PBEsol predicts that the Fe2 S2 Tl1 (100) surface (I4/mmm) (slab thickness = 7.3 Å) has a work function of 4.36 eV.
PBEsol gives the Co3 Ru1 (11-20) surface (P-6m2) (slab thickness = 7.7 Å) a work function of 4.52 eV.
HSE06 gives the (100) surface of Ir3RhAl4 (I4/mmm) (4.2 Å film) a work function of 4.97 eV.
LDA predicts that the Au1 Pd8 Sn2 (001) surface (C2/m) (slab thickness = 12.1 Å) has a work function of 4.83 eV.
HSE06 predicts that the (110) surface of Y3CoTe (P21/m) (3.5 Å film) has a work function of 2.68 eV.
HSE06 gives the (110) surface of ScZrInGa (P4mm) (8.7 Å film) a work function of 3.79 eV.
HSE06 predicts that the La1 Sb2 (100) surface (P4/nmm) (slab thickness = 4.5 Å) has a work function of 3.73 eV.
LDA gives a Sb substitutional on Ta (Sb(Ta)) in a sheet of Se2 Ta1 (substitution level 1/12) (remark: doubtful) a work function of 5.74 eV.
HSE06 predicts that the Ag6 Al1 (001) surface (C2/m) (slab thickness = 18.8 Å) has a work function of 3.96 eV.
HSE06 gives the (100) surface of MoPd7 (I4/mmm) (3.9 Å film) (remark: doubtful) a work function of 4.93 eV.
r2SCAN predicts that the Bi1 Cu1 Yb1 (10-10) surface (P63mc) (slab thickness = 11.9 Å) has a work function of 4.05 eV.
PBEsol predicts that a P substitutional on Se (P(Se)) in a sheet of S4 Se2 Sn3 (with 16.7% phosphorus) (remark: doubtful) has a work function of 6.09 eV.
r2SCAN gives the Cd1 Pb2 S3 (100) surface (Imm2) (slab thickness = 6.3 Å) (remark: doubtful) a work function of 4.43 eV.
HSE06 predicts that the C54 TiSi2 (110) surface (Fddd) (slab thickness = 6.2 Å) has a work function of 4.92 eV. As measured, TiSi2 (Fddd) has a work function of 3.95 eV.
r2SCAN predicts that the Ca1 P1 Pt1 (11-20) surface (P63/mmc) (slab thickness = 4.0 Å) has a work function of 4.00 eV.
PBEsol gives an ultrathin sheet of Pt1 Se6 Ta2 a work function of 5.03 eV.
PBEsol+D3(BJ) predicts that the Ca1 Cu4 Zn4 (101) surface (I4/m) (slab thickness = 7.6 Å) has a work function of 4.06 eV.
optPBE-vdW predicts that the Pd2 Ta1 (001) surface (I4/mmm) (slab thickness = 8.4 Å) has a work function of 5.21 eV.
HSE06 gives a (100) slab of Ca3 Mg2 Zn2 (thickness ≈ 11 Å, indices referred to the ordered cell) a work function of 3.17 eV.
PBEsol predicts that the Ge2 Ni1 Pd2 Ru1 (100) surface (P42/nmc) (slab thickness = 3.7 Å) has a work function of 4.76 eV.
r2SCAN predicts that the (110) surface of CaMgGa2 (Fm-3m) (12.2 Å film) has a work function of 3.56 eV.
r2SCAN gives the As1 Sc3 Te2 (010) surface (C2/c) (slab thickness = 18.0 Å) a work function of 3.37 eV.
HSE12s gives a (0001) slab of Ni2 Sn3 (film thickness ~12 Å) (remark: doubtful) a work function of 3.97 eV.
r2SCAN gives the (110) surface of PdNi2Sn4 (C2/m) (11.6 Å film) a work function of 4.53 eV.